Crystal & Symmetry & Functional & Result \\
\hline
FeTa2S4 & P-3m1 & HSE06 & theoretical Eg 0.00 eV \\
SrPdAlSi2 & I-4m2 & r²SCAN & interband contribution to ε2 at 0.5 eV 6.6; interband contribution to ε2 at 0.75 eV 13; interband contribution to ε2 at 1 eV 14; interband contribution to ε2 at 1.25 eV 14; interband contribution to ε2 at 1.5 eV 13; interband contribution to ε2 at 2 eV 15 \\